Calculated properties

## Ta3Mo5 (space group Im-3m)
PBEsol results
density of states within about 0.4 eV of the Fermi energy: 0.580 states/eV per atom

## tetragonal Li₂CdSiS₄ (space group I4̄), (100) face, t_film = 5.6 Å
r2SCAN results
E_vac − E_CBM: 2.8 eV

## MgTiRh4Zn2 (space group P4/mmm), Cd substituting for Zn (site 1 of 2), 1 in 8
r2SCAN results
density of states within about 0.4 eV of the Fermi energy: 0.397 states/eV per atom

## monoclinic TaSn₃SSe₇ (space group Pm), isolated sheet, 1-layer
optB88-vdW results
density of states within about 0.2 eV of the Fermi energy: 0.160 states/eV per atom

## orthorhombic ZnP₂ (space group Pna2₁)
PET-MAD-S 1.6 (machine-learned potential) results
formation energy: -0.3 eV/atom
measured: ZnP2 (phase not stated): formation enthalpy -101.7 kJ/mol (298 K, relative to white phosphorus)

## rhombohedral Pt₂AgCu₄ (space group R3m), (112̄0) face, t_film = 4.0 Å
PBEsol results
surface energy: 2.0 J m⁻²

## CsCl-type NpAs (space group Pm3̄m), (110) face, t_film = 7.3 Å
MS-PBEl results
remark: doubtful: it includes the strain energy of another functional's geometry
surface energy: 0.9 J m⁻²

## trigonal V₂Mo₃Cr₄ (space group P3̄m1), (101̄0) face, t_film = 10.9 Å
r2SCAN results
computed energy gap: 0.0 eV

## trigonal PtNi₅ (space group P3̄m1), (101̄0) face, t_film = 6.6 Å
r2SCAN results
work function φ: 4.8 eV

## cubic Ir₇In (space group Fm3̄m), neutral Ir antisite on the In site, supercell of 32 atoms
HSE06 results
density of states within about 0.4 eV of the Fermi energy: 0.565 states/eV per atom

## tetragonal KHI₂ (space group I4/mcm)
MACE-MPA-0 (machine-learned potential) results
average volume per atom: 36 Å3/atom

## defect stannite ZnGa₂Se₄ (space group I4̄2m), Si dopant on a Ga site, on 1 of 10 sublattice sites
HSE06 results
remark: doubtful: it includes the strain energy of another functional's geometry
ΔE_sub: 2.2 eV

## tetragonal CoPtNi₃ (space group I4mm), neutral Ni antisite on the Pt site, 25-site supercell, all Δμ = 0 relative to the elemental phases
PET-OMat-S (machine-learned potential) results
formation energy: -0.1 eV

## tetragonal CaNi₂Cu₄ (space group I4/mmm)
r2SCAN results
lattice parameter along the a axis: 6.224 angstrom
cell length c: 4.799 angstrom
density: 7.354 g/cm3
mean NN distance: 2.459 angstrom
separation of the closest pair of atoms: 2.400 angstrom

## orthorhombic ScNiGe (space group Pnma), (010) face, t_film = 4.0 Å
PET-OMat-S (machine-learned potential) results
surface energy: 1.6 J m⁻²

## Al6AsP5 (space group Cm), S substituting for P (site 2 of 3), 1 in 15
r2SCAN results
lattice parameter along the a axis: 6.716 angstrom
b lattice parameter: 11.69 angstrom
cell length c: 6.714 angstrom
average distance from the dopant site to its 4 nearest neighbors: 2.437 angstrom
change in average atomic volume: -0.542 %

## Sr4PSe2 (space group P21/m)
r2SCAN results
lattice parameter along the a axis: 4.345 angstrom
b lattice parameter: 14.66 angstrom
cell length c: 7.511 angstrom

## cubic Ti₂MoCu (space group Fm3̄m), neutral vacant Ti site, supercell of 32 atoms
r2SCAN results
avg. 1NN radial relaxation around the defect (+ outward, − inward): -0.050 angstrom
maximum host-atom displacement: 0.109 angstrom

## tetragonal Hf₅In (space group P4/mmm), (110) face, t_film = 8.8 Å
r2SCAN results
mean NN distance: 3.008 angstrom
geometric slab thickness excluding atomic radii: 6.806 angstrom
separation of the closest pair of atoms: 2.978 angstrom

## hexagonal Sc₂HfB₆ (space group P6/mmm), neutral interstitial C atom, supercell of 27 atoms
HSE06 results
density of states within about 0.4 eV of the Fermi energy: 0.174 states/eV per atom

## orthorhombic Ge₃C₂ (space group Imm2), (110) face, t_film = 11.4 Å
r2SCAN results
mean NN distance: 2.021 angstrom
geometric slab thickness excluding atomic radii: 11.53 angstrom
separation of the closest pair of atoms: 1.909 angstrom

## Lu2O2Se (space group P63/mmc)
PBEsol results
bulk modulus B_0: 128 GPa

## tetragonal TiAl₄ (space group I4/m)
LDA (VWN) results
computed energy gap: 0.0 eV

## MgZnTe2 (space group Fdd2)
r2SCAN results
average volume per atom: 31 Å3/atom

## tetragonal Fr₂MgH₄ (space group I4/mmm), neutral H interstitial, supercell of 35 atoms
LDA results
remark: doubtful: differences from other cells or methods may come from unequal k-meshes, smearings or other settings
largest local magnetic moment (spin contribution): 0.231 μ_B

## trigonal Y₃Cu₂In₃ (space group P31m), neutral Cu antisite on the In site, supercell of 24 atoms
WC results
density of states within about 0.4 eV of the Fermi energy: 0.680 states/eV per atom

## MgSc2Ru4Al (space group P4/mmm)
r2SCAN results
density of states within about 0.4 eV of the Fermi energy: 0.938 states/eV per atom

## tetragonal PdGa₅ (space group I4/mcm)
PBEsol results
remark: doubtful
density of states within about 0.4 eV of the Fermi energy: 0.246 states/eV per atom

## Ga9NAs8 (space group P31m), neutral Ga vacancy (site 4 of 4), 36-atom cell
r²SCAN+D3(BJ)-ATM results
computed E_LUMO − E_HOMO: 0.000 eV

## Zr2InS4 (space group P2/m), neutral Zr vacancy (site 1 of 2), 28-atom cell, from the pure elements
MS1 results
remark: doubtful: it includes the strain energy of another functional's geometry
formation energy: 3.3 eV

## tetragonal ZrTiPd₂Cu₂Al₂ (space group P4̄m2), neutral Cu antisite on the Pd site, supercell of 32 atoms
PBEsol results
density of states within about 0.4 eV of the Fermi energy: 0.419 states/eV per atom

## rhombohedral CsLaSTe (space group R3m), (112̄0) face, t_film = 11.2 Å
r2SCAN results
ionisation energy: 4.1 eV